Calculated properties

Q: What does r2SCAN+rVV10 give for a gain peak (mostly the O-H stretch of hydrogen-bonded OH bonded to Si; the lower in wavenumber of 2 such) in the infrared difference spectrum (after less before, reacting groups only, field normal to the surface, 20 cm-1 line width) of the step O-H* + Hf(NEtMe)4 → O-Hf(NEtMe)3* + HNEtMe on OH-terminated amorphous SiO2 (4.1 OH nm⁻²) (cell covering 1.5 square nanometres) (remark: not checked against measurements; one small patch, and a learned potential made the glass; the product may have lower forms)?
A: The IR intensity gained per cell (single-line equivalent at equal height) is 370 km/mol.

Task: estimate the r²SCAN result for a Ga atom (bonded to 5 O; 2.31 Å from the defect) at interstitial H (charge -1; as a hydroxyl; nearest metals Zn at 2.3 Å, Ga at 2.3 Å, Ga at 2.5 Å, Ga at 2.6 Å and Zn at 2.9 Å) in amorphous InGaZnO4 (a-InGaZnO4) (remark: not checked against measurements; a learned potential made the glass; it may ionize in a larger cell; metals trap two of the electrons, and in HSE06 such forms are almost never as stable as charge +1; without the cell's charged background, about 0.2 eV higher per unit of positive charge; with the core hole its sign may differ).
Answer: initial-state Ga 1s core-level shift (CLS) from the mean Ga binding energy in the defect-free film 0.08 eV and Ga 1s binding energy shift in the initial-state approximation, relative to the same atom without the defect 0.08 eV